Calculated properties

Calculations on ErIr2Si2 (100) (I4/mmm, No. 139) (film 4.0 angstroms in thickness) with r2SCAN (remark: doubtful) yield a surface energy of 2.10 J/m2. Calculations on Cd substituting for Hf in 1T-HfTe2 (P-3m1) (1 in 9) with rVV10 yield a substitution energy of 2.44 eV. Calculations on a Ge_{In} center in La6In2NF (Fm-3m, No. 225) (substitution level 1/8) with r2SCAN+SOC yield a density of states within about 0.4 eV of the Fermi level of 0.727 states/eV per atom. Calculations on CsRb3Au4O4 (Imm2, No. 44) with PBEsol yield a static dielectric constant of 7.4. With r2SCAN, we obtain for LaScC (010) (Pmmn, No. 59) (film 4.6 angstroms in thickness) a work function of 2.34 eV. With r2SCAN, we obtain for Ag2Pd4Al (P1, No. 1) a formation energy of -0.32 eV/atom. With r2SCAN+rVV10, we obtain for a neutral Cu vacancy (site 1 of 3) in Cu2InAlO4 (C2/m) (32-atom cell) a net spin moment of the cell of 1 μB and a largest spin moment on one atom of 0.173 μB. Calculations on a nanosheet of InSiTe3 with r2SCAN yield an electron affinity of 4.39 eV. With r2SCAN, we obtain for RuCo2Ni2Al5 (010) (Amm2, No. 38) (film 6.0 angstroms in thickness) a magnetic moment of 0.21 μB/atom. With PBEsol, we obtain for L1₂-ordered Pt3Ag (311) (film 4.8 angstroms in thickness) a density of states within about 0.2 eV of the Fermi level of 1.079 states/eV per atom. With r2SCAN, we obtain for the (100) surface of NiHfAs2 (P4/nmm) (9.5 Å film) a density of states within about 0.2 eV of the Fermi level of 0.644 states/eV per atom. With HISS, we obtain for the (110) surface of NaCuC2 (P4/mmm) (10.5 Å film) a calculated band gap of 2.91 eV.